Calculated properties

## Nb2WCo5 in Imm2, on the lattice of Nb2WMo5
HSE06 hybrid DFT results
net magnetic moment μ: 1.18 Bohr magnetons per atom

## Ag4 Mo1 in I4/m
DFT (PBEsol) results
net magnetic moment μ: 0.45 Bohr magnetons per atom

## F7 Mn3 Tl1 in Imma
PBE+U results
net magnetic moment μ: 0.00 Bohr magnetons per atom

## Cr1 Mo1 N2 in P4/mmm, under an applied pressure of 6 GPa
HSE06 hybrid DFT results
remark: doubtful: the run may have ended in a false, metastable or unconverged electronic or spin state
net magnetic moment μ: 0.29 Bohr magnetons per atom